Y$_2$Zn$_2$Al (space group Cmmm, no. 65); r²SCAN; shear modulus: 39.2 GPa; Young's modulus: 99.0 GPa; Poisson ratio: 0.26; density: 5.22 g/cm³; hydrostatic bulk modulus: 68.2 GPa; universal anisotropy index: 0.85
TiCoIrGa (space group F-43m); r²SCAN; shear modulus: 88.1 GPa; Young's modulus: 232 GPa; Poisson ratio: 0.32; density: 11.3 g/cm³; hydrostatic bulk modulus: 209 GPa; universal anisotropy index: 0.86
C$_9$H$_9$Cl$_2$NO (space group P$\bar{1}$, no. 2); r2SCAN+rVV10; shear modulus: 4.7 GPa; Young's modulus: 12.5 GPa; Poisson ratio: 0.32; density: 1.53 g/cm³; hydrostatic bulk modulus: 10.7 GPa; universal anisotropy index: 5.2
C$_4$H$_6$CuO$_6$ (space group P2$_1$/c, no. 14); r2SCAN+rVV10; shear modulus: 13.7 GPa; Young's modulus: 32.5 GPa; Poisson ratio: 0.19; density: 2.39 g/cm³; hydrostatic bulk modulus: 13.8 GPa; universal anisotropy index: 4.8
Zr3CoSi3 (space group C2/m); r²SCAN; shear modulus: 103 GPa; Young's modulus: 253 GPa; Poisson ratio: 0.23; density: 6.00 g/cm³; hydrostatic bulk modulus: 156 GPa; universal anisotropy index: 0.17
GdMn2Ge2 (space group I4/mmm); r²SCAN; shear modulus: 52.1 GPa; Young's modulus: 129 GPa; Poisson ratio: 0.24; density: 7.46 g/cm³; hydrostatic bulk modulus: 82.2 GPa; universal anisotropy index: 0.01
SrNbO3 (space group Cmcm); r²SCAN; shear modulus: 80.7 GPa; Young's modulus: 208 GPa; Poisson ratio: 0.29; density: 5.58 g/cm³; hydrostatic bulk modulus: 163 GPa; universal anisotropy index: 0.90
Ba3Mg2In4 (space group C2/m); r²SCAN; shear modulus: 16.0 GPa; Young's modulus: 40.7 GPa; Poisson ratio: 0.27; density: 4.88 g/cm³; hydrostatic bulk modulus: 28.8 GPa; universal anisotropy index: 0.74
Y$_6$Bi$_2$As$_3$Te (space group C2/m, no. 12); r2SCAN+rVV10; shear modulus: 47.8 GPa; Young's modulus: 118 GPa; Poisson ratio: 0.23; density: 6.62 g/cm³; hydrostatic bulk modulus: 73.1 GPa; universal anisotropy index: 0.77
LuCoGa$_5$ (space group P4/mmm, no. 123); r²SCAN; shear modulus: 61.1 GPa; Young's modulus: 153 GPa; Poisson ratio: 0.25; density: 8.45 g/cm³; hydrostatic bulk modulus: 101 GPa; universal anisotropy index: 0.11
C$_{23}$H$_{32}$O$_6$ (space group P1, no. 1); r2SCAN+rVV10; shear modulus: 5.7 GPa; Young's modulus: 15.3 GPa; Poisson ratio: 0.35; density: 1.40 g/cm³; hydrostatic bulk modulus: 14.0 GPa; universal anisotropy index: 4.3
C$_4$H$_8$Br$_2$CdN$_8$ (space group P2$_1$/c, no. 14); r2SCAN+rVV10; shear modulus: 9.0 GPa; Young's modulus: 23.5 GPa; Poisson ratio: 0.31; density: 2.66 g/cm³; hydrostatic bulk modulus: 17.1 GPa; universal anisotropy index: 3.2